{"compound": "monoclinic KPu(AsO₄)₂", "space_group": "C2/m", "method": "DFT (r2SCAN)", "me*[010] [m0]": 11, "electron mass parallel to the a-axis [m0]": 35}
{"compound": "trigonal KTl₃Be₂F₈", "space_group": "P3̄m1", "method": "DFT (r2SCAN)", "electron effective mass in the ab plane [m0]": 0.53, "me* along c [m0]": 0.55}